Rb2K2OBr2 in I4/mmm, tetragonal by MACE-MPA-0 (machine-learned potential) => volume 34.4 Å3/atom
AlAsSiSe in P3m1, trigonal by rVV10 => volume 24.6 Å3/atom
NbNiSn in P6_3/mmc, hexagonal by DFT-PBEsol (remark: without LO-TO splitting) => ω_max(Γ) 248 cm^-1
Ag2Hf2NbPO10 in C2, monoclinic by r2SCAN+D3(BJ) (remark: doubtful: it includes the strain energy of another functional's geometry) => mixing energy relative to AgHfPO5 and AgHfNbO5 in the C2/c structure 9.535 meV per atom
Rb4ZnSb2 in R-3m, rhombohedral by PET-MAD-S 1.6 (machine-learned potential) => single-crystal elastic constant C44 4.06 GPa, VRH Poisson's ratio 0.252, polycrystalline P-wave velocity 2.490 km/s, transverse acoustic velocity vT in polycrystalline form 1.433 km/s, elastic Debye temperature θD 130.8 K
B1 CdO, (001) plane strained biaxially by -1.6% by TM => theoretical VBM–CBM gap 0.00 eV [measured: unstrained CdO (Fm-3m): optical gap 2.1 eV (mostly optical values, may exceed electronic gap)]
ordered Sn0.5Si0.5O2 in I-4, tetragonal, ε_[100] = -3.6%, uniaxial by HSE06+BSE => binding energy E_bind of the lowest momentum-direct exciton 1.496 eV, lowest optically allowed excitonic transition energy 4.201 eV, real part of the complex refractive index at 589 nm with excitonic effects 1.711
Mg6GeO8 in Fm-3m by rigid-ion Morse (force field) => polycrystalline shear modulus in the Voigt-Reuss-Hill approximation 86.12 GPa, polycrystalline Young's modulus (Hill) 216.2 GPa, single-crystal elastic constant C11 242.8 GPa, single-crystal elastic constant C12 99.43 GPa, single-crystal elastic constant C44 97.33 GPa, VRH Poisson's ratio 0.255
ordered PbSi0.5Ge1.5 in Cm, monoclinic by HSE12s => theoretical VBM–CBM gap 0.00 eV
bixbyite In2O3, biaxially strained by +2.4% in the (001) plane, cell otherwise fixed by GW (G0W0@r2SCAN) => theoretical VBM–CBM gap 1.56 eV [measured: unstrained In2O3 (Ia-3): optical gap 3.7 eV]
anti-CdI2-type Ti2O in P-3m1 by rVV10 => volume 12.4 Å3/atom
CsKPdC2 in P3m1 by EV93 => ε∞ (isotropic average) 4.713, n∞ (orientational average) 2.171
CaAgP in P6_3/mmc, hexagonal by PET-MAD-S 1.6 (machine-learned potential) => max. Γ phonon freq. (computed cell) 303.7 cm^-1
CaZrHf2O7 in C2, monoclinic, (001) plane strained biaxially by -1% by DFT-PBEsol => minimum optical phonon frequency ω_min at the Γ point (imaginary modes negative) 33.09 cm^-1
In2Ga5P7 in I-4m2, tetragonal by PET-OMAD-S (machine-learned potential) (remark: without LO-TO splitting) => ω_max(Γ) 364 cm^-1
Ag2ZnSnTe4 in I-4, tetragonal, (001) plane strained biaxially by +1.5% by PET-OMat-S (machine-learned potential) => volume 33.5 Å3/atom
SrAu2ZnGa in I-4m2, tetragonal by optB86b-vdW => volume 21.6 Å3/atom
Gd2Co5IrPt4 in Immm, orthorhombic by DFT-HSE06 (remark: doubtful: the cell isn't fully relaxed) => volume 17.0 Å3/atom
ordered BeZn0.5Cd1.5Te3 in P1, triclinic by DFT-PBEsol => bulk modulus B0 48 GPa
PbBiVO5 in P-1, at 2.5 GPa by DFT-PBEsol (remark: without LO-TO splitting) => ω_max(Γ) 855 cm^-1
LaAu5 in F-43m by DFT-HSE06 (remark: without LO-TO splitting) => ω_max(Γ) 204 cm^-1
CsHF in C2/m, monoclinic, +1.5% strain along [100], no Poisson relaxation by DFT-PBEsol => strain energy 0.615 meV per atom, uniaxial stress (tension positive) 0.554 GPa
TaRhIr2 in P4/mmm, tetragonal, at the lattice parameters of TaRhNi2 by DFT-PBEsol => average DOS within approximately ±0.2 eV of the Fermi level 0.336 states/eV per atom, average Fermi velocity 7.044 10⁵ m/s
Sc2RuIn in P4/mmm, tetragonal, external pressure of 1.5 GPa by WC => average DOS within approximately ±0.2 eV of the Fermi level 0.357 states/eV per atom, average Fermi velocity 5.431 10⁵ m/s